As2 O1 Si2 (space group Cmc2₁), -2.25% biaxial strain in the (100) plane
functional: PBEsol
direction-averaged hole mass mh (harmonic mean): 0.536 m0
energy difference ΔE with respect to the unstrained lattice: 3.668 meV/atom
avg. in-plane stress (+ = tension): -1.282 GPa

Ge4 S1 Te3 (space group Pm), -1% uniaxial strain along [001]
functional: rev-vdW-DF2
remark: doubtful: the gap is so narrow that the bands may be inverted
direction-averaged hole mass mh (harmonic mean): 0.114 m0

Ga1 In1 N7 Sc5 (space group Cm)
functional: PBEsol
direction-averaged hole mass mh (harmonic mean): 0.626 m0

beta-quartz GeO₂, at 12 GPa
functional: PBEsol
direction-averaged hole mass mh (harmonic mean): 2.529 m0

Al1 Ga1 In2 O6 (space group R3), at 8 GPa
functional: PBEsol
direction-averaged hole mass mh (harmonic mean): 1.937 m0

Ga1 In2 O6 Sc1 (space group R3), -0.75% biaxial strain in the (0001) plane
functional: PBE
remark: doubtful
direction-averaged hole mass mh (harmonic mean): 1.686 m0

MgLa2ZrO6 (space group P21/c)
functional: PBEsol
remark: doubtful
direction-averaged hole mass mh (harmonic mean): 1.764 m0

Br3 Cl3 La1 Y1 (space group P-6), +0.75% biaxial strain in the (0001) plane
functional: PBE
remark: doubtful
direction-averaged hole mass mh (harmonic mean): 1.028 m0

Mg2Zn3S4Se (space group R3m), +3% uniaxial strain along [11-20]
functional: PBEsol
direction-averaged hole mass mh (harmonic mean): 0.609 m0

cubic SnO₂ (space group Pa-3), at 6 GPa
functional: PBEsol+D3
remark: doubtful
direction-averaged hole mass mh (harmonic mean): 2.352 m0

C1 Ge3 O8 (space group C2)
functional: r²SCAN
remark: doubtful
direction-averaged hole mass mh (harmonic mean): 3.034 m0

AgAlSeS (space group I212121)
functional: r²SCAN
direction-averaged hole mass mh (harmonic mean): 1.043 m0

Li2 O6 Ti1 W1 (space group P4/mmm)
functional: r²SCAN+rVV10
remark: doubtful
direction-averaged hole mass mh (harmonic mean): 1.374 m0

Ga1 P1 (space group R-3m), +0.5% biaxial strain in the (11-20) plane
functional: PBE+D4
direction-averaged hole mass mh (harmonic mean): 0.215 m0
energy difference ΔE with respect to the unstrained lattice: 0.529 meV/atom
avg. in-plane stress (+ = tension): 0.898 GPa
experiment: unstrained Ga1 P1 (zincblende, F-43m): hole mass = 0.5 m_e (300 K)

Ga1 In1 S1 Se1 (space group R3m), +3% uniaxial strain along [11-20]
functional: LDA
direction-averaged hole mass mh (harmonic mean): 0.164 m0

In1 Li1 Na2 P2 (space group P-4m2)
functional: PBE
remark: doubtful
direction-averaged hole mass mh (harmonic mean): 0.202 m0